Relaxed structures from a DFT study of Al on Ta's site at the 1/2⟨111⟩ screw dislocation in Ta (Im-3m)

They can include metastable forms and reference structures, such as a clean host or a free molecule. Learned potentials proposed many of the starting structures, and made any amorphous part.

The defect in the dipole's cell (AlTa404), relaxed in PBEsol with the first 222 atoms held:
405
Lattice="20.1175 -20.9409 1.3583 20.1175 20.9409 -1.3583 0 0 8.5265" pbc="T T T"
Ta 11.43 10.471 -0.601
Ta 15.443 8.143 -0.408
Ta 23.479 8.151 -0.363
Ta 23.48 12.792 -0.355
Ta 19.458 5.823 -0.274
Ta 19.456 10.471 -0.34
Ta 19.476 1.164 -0.065
Ta 6.075 5.815 -0.018
Ta 15.485 -1.178 0.117
Ta 10.098 3.543 0.249
Ta 4.705 -1.177 0.336
Ta 10.095 8.146 0.263
Ta 11.452 -3.509 0.509
Ta 14.115 5.815 0.529
Ta 14.104 10.471 0.475
Ta 26.17 12.791 0.496
Ta 11.443 -8.153 0.598
Ta 18.118 8.146 0.607
Ta 22.138 10.472 0.596
Ta 8.746 1.156 0.714
Ta 4.737 3.485 0.741
Ta 22.137 5.828 0.661
Ta 22.138 15.115 0.682
Ta 18.129 3.491 0.756
Ta 7.401 -5.836 0.891
Ta 14.124 1.143 0.868
Ta 18.154 -1.172 1.024
Ta 22.176 -3.49 1.143
Ta 8.749 5.826 1.104
Ta 18.168 -5.827 1.238
Ta 3.366 -3.504 1.169
Ta 7.351 -1.213 1.179
Ta 22.187 -12.796 1.279
Ta 22.187 -8.145 1.292
Ta 14.141 -3.52 1.258
Ta 26.201 -10.47 1.424
Ta 14.135 -8.151 1.41
Ta 12.771 8.145 1.365
Ta 12.771 3.489 1.484
Ta 16.779 10.472 1.513
Ta 24.824 10.471 1.48
Ta 10.095 -5.832 1.634
Ta 10.096 -1.192 1.639
Ta 16.785 5.818 1.579
Ta 20.797 8.15 1.568
Ta 20.796 12.794 1.581
Ta 24.825 15.109 1.56
Ta 20.803 3.499 1.711
Ta 16.803 1.158 1.829
Ta 7.421 3.49 1.853
Ta 6.049 -3.521 2.023
Ta 20.829 -1.164 1.964
Ta 16.823 -3.507 2.117
Ta 12.84 -1.213 2.105
Ta 20.849 -10.471 2.239
Ta 20.847 -5.822 2.173
Ta 11.442 5.825 2.249
Ta 11.43 10.471 2.241
Ta 24.862 -12.799 2.291
Ta 16.826 -8.151 2.261
Ta 24.862 -8.143 2.306
Ta 12.789 -5.837 2.379
Ta 6.066 1.143 2.444
Ta 15.443 8.143 2.435
Ta 28.875 -10.47 2.5
Ta 23.479 8.151 2.48
Ta 19.456 10.471 2.502
Ta 23.48 12.792 2.488
Ta 11.444 1.152 2.59
Ta 15.453 3.483 2.594
Ta 19.458 5.823 2.568
Ta 8.746 -8.153 2.663
Ta 8.739 -3.509 2.764
Ta 19.476 1.164 2.777
Ta 6.075 5.815 2.825
Ta 19.502 -3.498 3.03
Ta 15.485 -1.178 2.959
Ta 23.519 -15.124 3.134
Ta 10.098 3.543 3.091
Ta 10.095 8.146 3.105
Ta 23.526 -10.471 3.228
Ta 19.508 -8.149 3.173
Ta 15.482 -5.833 3.197
Ta 23.52 -5.817 3.162
Ta 4.705 -1.177 3.178
Ta 14.104 10.471 3.317
Ta 26.17 12.791 3.339
Ta 27.534 -12.796 3.361
Ta 11.443 -8.153 3.44
Ta 11.452 -3.509 3.352
Ta 14.115 5.815 3.371
Ta 18.118 8.146 3.449
Ta 22.138 10.472 3.438
Ta 22.137 5.828 3.503
Ta 22.138 15.115 3.524
Ta 8.746 1.156 3.556
Ta 4.737 3.485 3.583
Ta 18.129 3.491 3.598
Ta 7.401 -5.836 3.733
Ta 14.124 1.143 3.71
Ta 18.154 -1.172 3.866
Ta 8.749 5.826 3.946
Ta 3.366 -3.504 4.011
Ta 22.176 -3.49 3.985
Ta 7.351 -1.213 4.021
Ta 22.187 -12.796 4.121
Ta 22.187 -8.145 4.134
Ta 18.168 -5.827 4.08
Ta 14.141 -3.52 4.1
Ta 12.771 8.145 4.207
Ta 26.201 -10.47 4.266
Ta 14.135 -8.151 4.252
Ta 12.771 3.489 4.326
Ta 24.824 10.471 4.322
Ta 16.785 5.818 4.422
Ta 20.797 8.15 4.41
Ta 16.779 10.472 4.355
Ta 20.796 12.794 4.423
Ta 24.825 15.109 4.402
Ta 10.095 -5.832 4.476
Ta 10.096 -1.192 4.481
Ta 20.803 3.499 4.553
Ta 16.803 1.158 4.671
Ta 7.421 3.49 4.695
Ta 20.829 -1.164 4.806
Ta 6.049 -3.521 4.865
Ta 12.84 -1.213 4.947
Ta 20.846 -5.822 5.015
Ta 16.823 -3.507 4.959
Ta 24.862 -12.799 5.134
Ta 20.849 -10.471 5.081
Ta 16.826 -8.151 5.103
Ta 24.862 -8.143 5.149
Ta 11.441 5.825 5.091
Ta 11.43 10.471 5.083
Ta 12.789 -5.837 5.221
Ta 28.875 -10.47 5.342
Ta 6.066 1.143 5.286
Ta 15.443 8.143 5.277
Ta 23.479 8.151 5.322
Ta 19.456 10.471 5.344
Ta 23.48 12.792 5.33
Ta 11.444 1.152 5.432
Ta 15.453 3.483 5.436
Ta 19.458 5.823 5.41
Ta 8.746 -8.153 5.505
Ta 8.739 -3.509 5.606
Ta 19.476 1.164 5.619
Ta 6.075 5.815 5.667
Ta 15.485 -1.178 5.801
Ta 19.502 -3.498 5.872
Ta 10.098 3.543 5.934
Ta 10.094 8.146 5.947
Ta 23.519 -15.124 5.976
Ta 19.508 -8.149 6.015
Ta 15.482 -5.833 6.039
Ta 23.52 -5.817 6.004
Ta 4.705 -1.177 6.02
Ta 23.526 -10.471 6.07
Ta 27.534 -12.796 6.204
Ta 11.452 -3.509 6.194
Ta 14.115 5.815 6.213
Ta 14.104 10.471 6.159
Ta 26.17 12.791 6.181
Ta 11.443 -8.153 6.282
Ta 22.137 5.828 6.345
Ta 18.118 8.146 6.291
Ta 22.138 10.472 6.28
Ta 8.746 1.156 6.398
Ta 4.736 3.485 6.425
Ta 18.129 3.491 6.441
Ta 22.138 15.115 6.365
Ta 7.401 -5.836 6.575
Ta 14.124 1.143 6.553
Ta 18.154 -1.172 6.708
Ta 22.176 -3.49 6.827
Ta 8.749 5.826 6.788
Ta 18.168 -5.827 6.922
Ta 3.366 -3.504 6.854
Ta 14.141 -3.52 6.942
Ta 7.351 -1.213 6.863
Ta 22.187 -12.796 6.963
Ta 22.187 -8.145 6.976
Ta 12.771 8.145 7.049
Ta 26.201 -10.47 7.108
Ta 14.135 -8.151 7.094
Ta 12.771 3.489 7.168
Ta 16.779 10.472 7.197
Ta 24.824 10.471 7.163
Ta 24.825 15.109 7.244
Ta 10.095 -5.832 7.318
Ta 10.096 -1.192 7.323
Ta 16.785 5.818 7.263
Ta 20.797 8.15 7.252
Ta 20.796 12.794 7.264
Ta 20.803 3.499 7.395
Ta 16.803 1.158 7.513
Ta 7.421 3.49 7.536
Ta 20.829 -1.164 7.649
Ta 6.049 -3.521 7.707
Ta 16.823 -3.507 7.802
Ta 12.839 -1.213 7.789
Ta 20.849 -10.471 7.924
Ta 16.826 -8.151 7.946
Ta 20.847 -5.822 7.858
Ta 11.442 5.825 7.933
Ta 24.862 -12.799 7.976
Ta 24.862 -8.143 7.991
Ta 12.789 -5.837 8.063
Ta 6.066 1.143 8.128
Ta 28.875 -10.47 8.185
Ta 8.746 -8.153 8.347
Ta 11.444 1.152 8.274
Ta 15.453 3.483 8.277
Ta 8.739 -3.509 8.448
Ta 19.502 -3.498 8.715
Ta 23.519 -15.124 8.819
Ta 23.52 -5.817 8.846
Ta 23.526 -10.471 8.913
Ta 19.508 -8.149 8.858
Ta 15.482 -5.833 8.882
Ta 27.534 -12.796 9.046
Ta 20.801 17.443 -1.098
Ta 27.518 10.469 -0.53
Ta 15.443 12.804 -0.397
Ta 19.456 15.123 -0.252
Ta 23.485 3.508 -0.215
Ta 34.317 3.571 -0.14
Ta 19.482 19.774 -0.013
Ta 30.231 5.801 0.288
Ta 27.542 -3.482 0.415
Ta 36.912 -1.139 0.397
Ta 30.252 1.206 0.373
Ta 27.535 -8.143 0.533
Ta 26.175 8.149 0.493
Ta 26.175 3.519 0.65
Ta 18.117 12.8 0.618
Al 33.058 1.269 0.713
Ta 31.56 -5.816 0.786
Ta 18.116 17.462 0.787
Ta 22.153 1.173 0.876
Ta 26.191 -1.139 1.03
Ta 32.918 5.818 1.02
Ta 35.552 -3.45 1.135
Ta 31.591 -1.122 1.077
Ta 18.172 -15.11 1.217
Ta 18.168 -10.47 1.303
Ta 28.87 8.146 1.306
Ta 14.134 -12.784 1.406
Ta 26.194 -5.812 1.369
Ta 28.86 3.503 1.427
Ta 12.772 12.801 1.374
Ta 3.387 1.159 1.489
Ta 24.826 5.834 1.548
Ta 10.095 -10.475 1.632
Ta 30.213 -8.142 1.632
Ta 30.22 -3.522 1.647
Ta 35.675 1.204 1.581
Ta 16.783 15.132 1.599
Ta 20.8 17.442 1.745
Ta 24.822 1.179 1.788
Ta 20.833 -19.78 1.902
Ta 34.232 -5.801 1.904
Ta 31.563 3.459 2.037
Ta 16.843 -17.425 2.087
Ta 20.848 -15.118 2.147
Ta 24.854 -3.484 2.146
Ta 28.888 -1.145 2.14
Ta 31.56 8.143 2.086
Ta 34.216 -1.085 2.242
Ta 16.824 -12.787 2.258
Ta 2.035 -1.174 2.278
Ta 27.518 10.469 2.312
Ta 12.788 -10.473 2.433
Ta 27.523 5.835 2.371
Ta 15.443 12.803 2.444
Ta 28.871 -5.817 2.484
Ta 38.3 1.17 2.47
Ta 27.447 1.208 2.64
Ta 23.481 3.51 2.626
Ta 19.456 15.122 2.59
Ta 34.271 3.509 2.709
Ta 32.897 -3.472 2.85
Ta 19.472 19.772 2.831
Ta 23.502 -1.159 2.913
Ta 19.508 -17.44 2.994
Ta 30.212 5.826 3.134
Ta 15.479 -15.111 3.179
Ta 19.51 -12.792 3.162
Ta 36.894 -1.143 3.23
Ta 30.114 1.189 3.242
Ta 15.478 -10.469 3.263
Ta 27.539 -3.486 3.252
Ta 26.172 8.151 3.334
Ta 27.536 -8.143 3.375
Ta 32.904 1.21 3.521
Ta 26.162 3.525 3.494
Ta 18.118 12.797 3.461
Ta 31.56 -5.823 3.625
Ta 18.117 17.459 3.629
Ta 22.152 1.173 3.718
Ta 22.177 -17.45 3.944
Ta 31.531 -1.182 3.914
Ta 26.174 -1.146 3.874
Ta 32.905 5.811 3.858
Ta 35.563 -3.481 3.982
Ta 18.167 -15.114 4.059
Ta 18.166 -10.472 4.146
Ta 14.131 -12.794 4.248
Ta 26.191 -5.817 4.21
Ta 28.866 8.151 4.15
Ta 12.771 12.795 4.216
Ta 3.387 1.159 4.331
Ta 28.844 3.523 4.272
Ta 35.578 1.183 4.402
Ta 24.821 5.835 4.391
Ta 16.785 15.129 4.441
Ta 10.093 -10.473 4.473
Ta 30.213 -8.147 4.474
Ta 30.207 -3.543 4.484
Ta 24.817 1.182 4.633
Ta 20.798 17.443 4.585
Ta 34.231 -5.812 4.747
Ta 20.832 -19.781 4.751
Ta 16.819 -17.442 4.933
Ta 31.555 3.479 4.876
Ta 31.56 8.14 4.929
Ta 20.845 -15.12 4.99
Ta 24.851 -3.484 4.989
Ta 28.845 -1.161 4.99
Ta 16.82 -12.791 5.096
Ta 2.034 -1.174 5.122
Ta 34.207 -1.137 5.081
Ta 27.519 5.836 5.216
Ta 27.517 10.471 5.154
Ta 12.786 -10.476 5.276
Ta 28.865 -5.829 5.325
Ta 38.273 1.168 5.301
Ta 15.443 12.801 5.288
Ta 19.457 15.121 5.434
Ta 27.463 1.212 5.485
Ta 23.481 3.51 5.47
Ta 34.25 3.499 5.564
Ta 32.892 -3.503 5.692
Ta 19.471 19.777 5.672
Ta 19.497 -17.444 5.838
Ta 23.499 -1.157 5.756
Ta 15.479 -15.105 6.024
Ta 19.507 -12.793 6.003
Ta 30.21 5.826 5.968
Ta 15.479 -10.47 6.104
Ta 27.527 -3.492 6.097
Ta 36.897 -1.146 6.085
Ta 30.168 1.181 6.062
Ta 27.535 -8.144 6.217
Ta 26.173 8.15 6.178
Ta 26.169 3.522 6.337
Ta 18.117 12.799 6.303
Ta 32.923 1.172 6.432
Ta 31.558 -5.829 6.467
Ta 18.12 17.458 6.472
Ta 22.154 1.173 6.561
Ta 31.507 -1.234 6.735
Ta 26.184 -1.14 6.719
Ta 32.904 5.805 6.714
Ta 22.175 -17.452 6.786
Ta 35.564 -3.48 6.816
Ta 18.163 -15.118 6.899
Ta 18.167 -10.47 6.987
Ta 28.867 8.148 6.993
Ta 14.128 -12.791 7.089
Ta 26.19 -5.813 7.053
Ta 28.873 3.512 7.114
Ta 12.772 12.799 7.059
Ta 3.384 1.159 7.173
Ta 24.827 5.833 7.233
Ta 10.094 -10.474 7.316
Ta 30.213 -8.147 7.318
Ta 30.193 -3.557 7.327
Ta 35.594 1.194 7.258
Ta 16.783 15.135 7.286
Ta 24.83 1.182 7.474
Ta 20.827 -19.781 7.592
Ta 34.232 -5.808 7.592
Ta 31.603 3.458 7.714
Ta 16.815 -17.436 7.769
Ta 20.845 -15.12 7.83
Ta 24.852 -3.482 7.832
Ta 28.878 -1.131 7.842
Ta 31.561 8.136 7.772
Ta 16.823 -12.788 7.937
Ta 34.195 -1.124 7.918
Ta 2.035 -1.175 7.963
Ta 12.787 -10.474 8.117
Ta 38.267 1.172 8.145
Ta 27.529 5.832 8.058
Ta 28.865 -5.824 8.17
Ta 27.489 1.212 8.321
Ta 32.882 -3.482 8.536
Ta 23.505 -1.156 8.597
Ta 19.502 -17.443 8.678
Ta 19.51 -12.791 8.846
Ta 15.493 -15.083 8.855
Ta 15.479 -10.469 8.948
Ta 22.177 -17.45 9.628

The defect in the dipole's cell (AlTa404), relaxed in PBEsol with the first 222 atoms held:
405
Lattice="20.1175 -20.9409 1.3583 20.1175 20.9409 -1.3583 0 0 8.5265" pbc="T T T"
Ta 20.804 17.443 -1.094
Ta 27.516 10.471 -0.531
Ta 23.479 8.151 -0.363
Ta 23.48 12.792 -0.355
Ta 19.458 5.823 -0.274
Ta 19.456 10.471 -0.34
Ta 19.476 1.164 -0.065
Ta 19.476 19.778 -0.01
Ta 15.485 -1.178 0.117
Ta 10.098 3.543 0.249
Ta 4.705 -1.177 0.336
Ta 30.211 5.833 0.265
Ta 11.452 -3.509 0.509
Ta 26.17 8.152 0.489
Ta 26.17 12.791 0.496
Ta 11.443 -8.153 0.598
Ta 18.118 8.146 0.607
Ta 22.138 10.472 0.596
Ta 8.746 1.156 0.714
Ta 4.737 3.485 0.741
Ta 22.137 5.828 0.661
Ta 22.138 15.115 0.682
Ta 18.129 3.491 0.756
Ta 7.401 -5.836 0.891
Ta 14.124 1.143 0.868
Ta 18.154 -1.172 1.024
Ta 32.905 5.837 1.008
Ta 18.167 -15.114 1.217
Ta 3.366 -3.504 1.169
Ta 7.351 -1.213 1.179
Ta 18.167 -10.471 1.303
Ta 14.141 -3.52 1.258
Ta 28.863 8.154 1.301
Ta 14.135 -12.79 1.402
Ta 14.135 -8.151 1.41
Ta 3.385 1.16 1.489
Ta 12.771 3.489 1.484
Ta 24.823 5.833 1.543
Ta 24.824 10.471 1.48
Ta 10.094 -10.47 1.628
Ta 10.095 -5.832 1.634
Ta 10.096 -1.192 1.639
Ta 16.785 5.818 1.579
Ta 20.797 8.15 1.568
Ta 20.796 12.794 1.581
Ta 24.825 15.109 1.56
Ta 20.803 3.499 1.711
Ta 20.804 17.443 1.748
Ta 16.803 1.158 1.829
Ta 20.829 -19.777 1.908
Ta 7.421 3.49 1.853
Ta 6.049 -3.521 2.023
Ta 16.822 -17.436 2.087
Ta 20.845 -15.119 2.147
Ta 16.823 -3.507 2.117
Ta 12.84 -1.213 2.105
Ta 31.56 8.154 2.078
Ta 16.825 -12.791 2.253
Ta 16.826 -8.151 2.261
Ta 2.035 -1.172 2.281
Ta 27.516 10.471 2.311
Ta 12.789 -10.47 2.43
Ta 12.789 -5.837 2.379
Ta 6.066 1.143 2.444
Ta 27.517 5.838 2.362
Ta 38.271 1.172 2.46
Ta 23.479 8.151 2.48
Ta 19.456 10.471 2.502
Ta 23.48 12.792 2.488
Ta 11.444 1.152 2.59
Ta 15.453 3.483 2.594
Ta 19.458 5.823 2.568
Ta 8.746 -8.153 2.663
Ta 8.739 -3.509 2.764
Ta 19.476 1.164 2.777
Ta 19.476 19.778 2.833
Ta 19.501 -17.442 2.993
Ta 15.485 -1.178 2.959
Ta 10.098 3.543 3.091
Ta 30.211 5.833 3.107
Ta 15.48 -15.108 3.181
Ta 19.509 -12.793 3.16
Ta 15.482 -5.833 3.197
Ta 4.705 -1.177 3.178
Ta 15.481 -10.47 3.261
Ta 26.17 8.152 3.331
Ta 26.17 12.791 3.339
Ta 11.443 -8.153 3.44
Ta 11.452 -3.509 3.352
Ta 18.118 8.146 3.449
Ta 22.138 10.472 3.438
Ta 22.137 5.828 3.503
Ta 22.138 15.115 3.524
Ta 8.746 1.156 3.556
Ta 4.737 3.485 3.583
Ta 18.129 3.491 3.598
Ta 7.401 -5.836 3.733
Ta 14.124 1.143 3.71
Ta 32.905 5.837 3.85
Ta 22.175 -17.45 3.944
Ta 18.154 -1.172 3.866
Ta 3.366 -3.504 4.011
Ta 7.351 -1.213 4.021
Ta 18.167 -15.114 4.059
Ta 18.167 -10.471 4.145
Ta 14.141 -3.52 4.1
Ta 28.863 8.154 4.143
Ta 14.135 -12.79 4.245
Ta 14.135 -8.151 4.252
Ta 3.385 1.16 4.331
Ta 12.771 3.489 4.326
Ta 24.824 10.471 4.322
Ta 16.785 5.818 4.422
Ta 24.823 5.833 4.386
Ta 20.797 8.15 4.41
Ta 20.796 12.794 4.423
Ta 24.825 15.109 4.402
Ta 10.094 -10.47 4.47
Ta 10.095 -5.832 4.476
Ta 10.096 -1.192 4.481
Ta 20.803 3.499 4.553
Ta 20.804 17.443 4.59
Ta 16.803 1.158 4.671
Ta 7.421 3.49 4.695
Ta 20.829 -19.777 4.751
Ta 16.822 -17.436 4.93
Ta 6.049 -3.521 4.865
Ta 12.84 -1.213 4.947
Ta 31.56 8.154 4.92
Ta 20.845 -15.119 4.989
Ta 16.823 -3.507 4.959
Ta 16.824 -12.791 5.095
Ta 16.826 -8.151 5.103
Ta 2.035 -1.172 5.123
Ta 12.789 -5.837 5.221
Ta 27.517 5.837 5.204
Ta 27.516 10.471 5.153
Ta 12.789 -10.47 5.272
Ta 6.066 1.143 5.286
Ta 38.271 1.172 5.302
Ta 23.479 8.151 5.322
Ta 19.456 10.471 5.344
Ta 23.48 12.792 5.33
Ta 11.444 1.152 5.432
Ta 15.453 3.483 5.436
Ta 19.458 5.823 5.41
Ta 8.746 -8.153 5.505
Ta 8.739 -3.509 5.606
Ta 19.476 1.164 5.619
Ta 19.476 19.778 5.675
Ta 19.501 -17.442 5.835
Ta 15.485 -1.178 5.801
Ta 10.098 3.543 5.934
Ta 30.211 5.833 5.949
Ta 15.48 -15.108 6.023
Ta 19.509 -12.793 6.002
Ta 15.482 -5.833 6.039
Ta 4.705 -1.177 6.02
Ta 15.481 -10.47 6.103
Ta 11.452 -3.509 6.194
Ta 26.17 8.152 6.173
Ta 26.17 12.791 6.181
Ta 11.443 -8.153 6.282
Ta 22.137 5.828 6.345
Ta 18.118 8.146 6.291
Ta 22.138 10.472 6.28
Ta 8.746 1.156 6.398
Ta 4.736 3.485 6.425
Ta 18.129 3.491 6.441
Ta 22.138 15.115 6.365
Ta 7.401 -5.836 6.575
Ta 14.124 1.143 6.553
Ta 18.154 -1.172 6.708
Ta 32.905 5.837 6.692
Ta 22.175 -17.45 6.786
Ta 18.167 -15.114 6.901
Ta 3.366 -3.504 6.854
Ta 14.141 -3.52 6.942
Ta 7.351 -1.213 6.863
Ta 18.167 -10.471 6.987
Ta 28.863 8.154 6.985
Ta 14.135 -12.79 7.087
Ta 14.135 -8.151 7.094
Ta 3.385 1.16 7.173
Ta 12.771 3.489 7.168
Ta 24.823 5.833 7.227
Ta 24.824 10.471 7.163
Ta 24.825 15.109 7.244
Ta 10.094 -10.47 7.313
Ta 10.095 -5.832 7.318
Ta 10.096 -1.192 7.323
Ta 16.785 5.818 7.263
Ta 20.797 8.15 7.252
Ta 20.796 12.794 7.264
Ta 20.803 3.499 7.395
Ta 16.803 1.158 7.513
Ta 7.421 3.49 7.536
Ta 20.829 -19.777 7.593
Ta 6.049 -3.521 7.707
Ta 16.822 -17.436 7.772
Ta 20.845 -15.119 7.831
Ta 16.823 -3.507 7.802
Ta 12.839 -1.213 7.789
Ta 31.56 8.154 7.762
Ta 16.824 -12.791 7.938
Ta 16.826 -8.151 7.946
Ta 2.035 -1.172 7.965
Ta 27.517 5.838 8.046
Ta 12.789 -10.47 8.114
Ta 12.789 -5.837 8.063
Ta 6.066 1.143 8.128
Ta 38.271 1.173 8.144
Ta 8.746 -8.153 8.347
Ta 11.444 1.152 8.274
Ta 15.453 3.483 8.277
Ta 8.739 -3.509 8.448
Ta 19.501 -17.442 8.678
Ta 19.508 -12.793 8.845
Ta 15.48 -15.108 8.865
Ta 15.481 -10.47 8.946
Ta 15.482 -5.833 8.882
Ta 22.175 -17.45 9.629
Ta 11.428 10.476 -0.599
Ta 15.445 8.144 -0.405
Ta 15.441 12.799 -0.384
Ta 23.481 3.509 -0.219
Ta 19.458 15.121 -0.247
Ta 34.257 3.52 -0.124
Ta 6.074 5.814 -0.017
Ta 30.211 1.196 0.267
Ta 10.095 8.145 0.266
Ta 27.553 -3.486 0.384
Ta 36.919 -1.161 0.411
Ta 14.114 5.816 0.529
Ta 14.104 10.471 0.482
Ta 27.529 -8.184 0.552
Ta 26.164 3.522 0.638
Ta 18.118 12.797 0.622
Ta 32.956 1.211 0.724
Ta 31.561 -5.83 0.825
Ta 18.129 17.451 0.798
Ta 22.153 1.172 0.872
Ta 26.18 -1.136 1.023
Ta 22.188 -3.495 1.132
Ta 8.749 5.826 1.105
Ta 18.172 -5.827 1.237
Ta 35.564 -3.487 1.163
Ta 31.563 -1.164 1.178
Ta 22.187 -12.796 1.277
Ta 22.198 -8.14 1.285
Ta 26.239 -5.816 1.338
Ta 26.193 -10.485 1.43
Ta 28.853 3.512 1.389
Ta 12.773 8.144 1.367
Ta 12.763 12.801 1.389
Ta 16.778 10.473 1.518
Ta 30.207 -8.151 1.637
Ta 30.209 -3.538 1.65
Ta 35.602 1.176 1.563
Ta 16.782 15.125 1.611
Ta 24.823 1.176 1.778
Ta 34.237 -5.818 1.935
Ta 20.833 -1.166 1.959
Ta 31.567 3.508 1.977
Ta 24.875 -3.494 2.12
Ta 28.855 -1.155 2.137
Ta 20.852 -10.468 2.237
Ta 20.852 -5.821 2.167
Ta 24.862 -12.797 2.293
Ta 24.88 -8.134 2.292
Ta 34.236 -1.149 2.3
Ta 11.442 5.824 2.25
Ta 11.436 10.465 2.25
Ta 15.445 8.144 2.436
Ta 28.873 -10.465 2.503
Ta 28.872 -5.824 2.499
Ta 15.435 12.801 2.458
Ta 27.468 1.214 2.634
Ta 23.481 3.507 2.622
Ta 19.46 15.121 2.594
Ta 34.256 3.519 2.719
Ta 6.075 5.815 2.826
Ta 32.878 -3.501 2.9
Ta 23.504 -1.164 2.902
Ta 19.505 -3.499 3.027
Ta 23.519 -15.125 3.134
Ta 30.208 1.191 3.107
Ta 10.092 8.147 3.108
Ta 23.527 -10.465 3.224
Ta 19.511 -8.148 3.17
Ta 23.522 -5.816 3.153
Ta 27.539 -3.488 3.228
Ta 36.919 -1.161 3.254
Ta 14.106 10.476 3.324
Ta 27.537 -12.794 3.365
Ta 27.544 -8.14 3.386
Ta 14.116 5.814 3.372
Ta 26.164 3.523 3.48
Ta 18.116 12.798 3.465
Ta 32.956 1.211 3.566
Ta 18.127 17.451 3.641
Ta 31.543 -5.825 3.673
Ta 22.15 1.172 3.714
Ta 26.177 -1.137 3.862
Ta 8.749 5.826 3.947
Ta 22.185 -3.491 3.975
Ta 35.56 -3.486 4.006
Ta 31.557 -1.157 4.02
Ta 22.187 -12.794 4.12
Ta 22.197 -8.142 4.128
Ta 18.169 -5.827 4.079
Ta 26.202 -5.807 4.18
Ta 28.855 3.512 4.23
Ta 12.773 8.145 4.209
Ta 12.756 12.805 4.241
Ta 26.197 -10.474 4.265
Ta 35.601 1.176 4.406
Ta 16.778 10.472 4.358
Ta 30.204 -8.141 4.485
Ta 30.192 -3.543 4.496
Ta 16.78 15.126 4.454
Ta 24.819 1.182 4.617
Ta 34.228 -5.813 4.769
Ta 20.83 -1.165 4.801
Ta 31.568 3.509 4.82
Ta 20.852 -5.821 5.01
Ta 24.854 -3.485 4.968
Ta 28.859 -1.143 4.98
Ta 24.862 -12.798 5.134
Ta 20.852 -10.467 5.078
Ta 24.874 -8.132 5.146
Ta 34.236 -1.15 5.142
Ta 11.442 5.824 5.092
Ta 11.44 10.457 5.084
Ta 28.878 -10.463 5.349
Ta 15.444 8.142 5.28
Ta 15.436 12.802 5.3
Ta 28.851 -5.824 5.355
Ta 19.457 15.121 5.437
Ta 27.466 1.216 5.476
Ta 23.482 3.507 5.466
Ta 34.258 3.521 5.561
Ta 32.862 -3.502 5.747
Ta 23.503 -1.157 5.744
Ta 6.075 5.815 5.668
Ta 19.503 -3.498 5.87
Ta 23.52 -15.122 5.977
Ta 19.51 -8.147 6.013
Ta 23.518 -5.815 5.987
Ta 30.206 1.198 5.95
Ta 10.093 8.143 5.952
Ta 23.529 -10.467 6.066
Ta 27.519 -3.458 6.061
Ta 36.917 -1.162 6.096
Ta 27.534 -12.795 6.206
Ta 27.542 -8.149 6.232
Ta 14.115 5.814 6.214
Ta 14.108 10.471 6.167
Ta 26.164 3.523 6.323
Ta 18.116 12.798 6.307
Ta 32.955 1.211 6.407
Ta 31.51 -5.83 6.515
Ta 18.128 17.45 6.483
Ta 22.15 1.173 6.557
Ta 26.181 -1.137 6.71
Ta 22.183 -3.49 6.819
Ta 35.558 -3.489 6.848
Ta 8.749 5.824 6.789
Ta 18.17 -5.827 6.921
Ta 31.558 -1.152 6.86
Ta 22.186 -12.794 6.962
Ta 22.194 -8.143 6.97
Ta 26.208 -5.805 7.027
Ta 26.203 -10.463 7.113
Ta 28.853 3.514 7.073
Ta 12.773 8.145 7.056
Ta 12.766 12.793 7.077
Ta 35.601 1.176 7.248
Ta 16.78 10.472 7.201
Ta 30.22 -8.187 7.321
Ta 30.189 -3.536 7.329
Ta 16.779 15.125 7.293
Ta 24.819 1.179 7.459
Ta 34.205 -5.816 7.614
Ta 20.83 -1.166 7.644
Ta 31.567 3.509 7.662
Ta 24.869 -3.483 7.809
Ta 28.862 -1.137 7.822
Ta 20.851 -10.468 7.921
Ta 20.856 -5.821 7.855
Ta 11.441 5.824 7.934
Ta 24.862 -12.797 7.973
Ta 24.873 -8.14 7.984
Ta 34.238 -1.15 7.983
Ta 28.875 -10.481 8.19
Al 28.883 -5.884 8.201
Ta 27.467 1.216 8.319
Ta 32.871 -3.496 8.585
Ta 23.506 -1.163 8.587
Ta 19.506 -3.499 8.711
Ta 23.519 -15.124 8.819
Ta 23.551 -5.815 8.831
Ta 23.525 -10.468 8.908
Ta 19.512 -8.148 8.855
Ta 27.536 -12.8 9.047
